At the rev-vdW-DF2 level, the band of the bend of OH bonded to Hf and Si (mixed with the Si-O stretch of O bonded to Hf and Si; one mode per cell) at the reacting site after the step O-HfCl2(OH)* + H2O → O-HfCl(OH)2* + HCl (earlier: HfCl4 binds at O-H and loses Cl as HCl, then H2O replaces the grafted group's Cl with OH, releasing HCl) on α-cristobalite SiO2(101) slab bearing 4.9 single silanols (≡Si-OH) per square nanometer of surface (1.6 nm² cell) (remark: not checked against measurements; the product may have lower forms) shows an IR intensity per cell from the dynamic dipole normal to the surface of 270 km/mol.